Calculated properties

chalcopyrite In0.5Ga0.5P, (1 1 0) slab, 6.0 Å film by PBEsol => electron affinity 4.8 eV
Nb3N5 (space group Cmcm), (0 0 1) slab, 15.5 Å film by PBE => electron affinity 3.8 eV
SiP, As-on-P substitution (As_P) (site 3 of 3) in a sheet, 1 in 18 by PBE0@PBE (remark: doubtful) => electron affinity 3.2 eV
SnSSe (space group P2/m), sheet, 3 layers by PBE+D3(BJ) => electron affinity 5.3 eV
ScNbN2Br2, two-dimensional structure by PBE (remark: doubtful) => electron affinity 6.0 eV
HfPt2SSe5 (space group Cm), sheet, 1 layer by HSE06@PBE (remark: doubtful) => electron affinity 4.6 eV
ilmenite NaBiO3 (space group R-3), (11-20) surface, 8.4 Å film by r2SCAN+rVV10 => electron affinity 5.9 eV
Bi3SbS2TeSe3 (space group Cm), two-dimensional structure, 2 layers by r2SCAN+D3(BJ) (remark: doubtful) => electron affinity 5.5 eV
ZrOS (space group P213), (0 0 1) slab, 8.5 Å film by HSE06@PBE => electron affinity 2.3 eV
rhombohedral Al4C3 (space group R-3m), (11-20) surface, 5.0 Å film by LDA => electron affinity 4.5 eV
ordered Mg0.5Zn0.5Se (space group P63mc), (10-10) slab, 7.1 Å film by PBEsol => electron affinity 4.3 eV
4H-Ge (space group P63/mmc), (0001) surface, 6.6 Å film, hydrogen-capped by LDA => electron affinity 4.1 eV
ordered Mg0.5Zn0.5O, thin (11-20)-oriented layer, about 8 Å thick ({110} on the underlying cubic axes), with Hg for the outermost Zn by PBE+D3(BJ) => electron affinity 3.2 eV
ordered Cd0.5Zn0.5Te (space group Cm), (0 1 0) slab, 11.1 Å film by HSE06@PBE => electron affinity 3.5 eV
La2GaAlO6 (space group R-3), (11-20) slab, 8.1 Å film by LDA => electron affinity 3.3 eV
1T-HfS2 (space group P-3m1), two-dimensional structure, 2 layers by LAK => electron affinity 5.1 eV
Pb2SSe (space group R-3m), (11-20) surface, 4.3 Å film by MS2 => electron affinity 3.1 eV
CaAl2Si2 (space group P-3m1), (11-20) slab, 4.1 Å film by PBEsol => electron affinity 3.7 eV
Ba2ZnMoO6 (space group Fm-3m), (110) surface, 8.7 Å film by r2SCAN => electron affinity 3.8 eV
Sr2SbPSe6, sheet by MS2 => electron affinity 4.2 eV
BiSbSe2Te (space group R-3m), two-dimensional structure, 2 layers by PBE+D3(BJ) => electron affinity 4.7 eV
MgI2, Te-on-I substitution (Te_I) in a sheet, 1 in 24 by HSE06 => electron affinity 5.7 eV
WSiC2 (space group P3m1), (11-20) slab, 4.6 Å film by PBEsol => electron affinity 4.7 eV
WMoS2Se2, two-dimensional structure, under +2.25% of biaxial strain in its plane by HSE06 => electron affinity 4.1 eV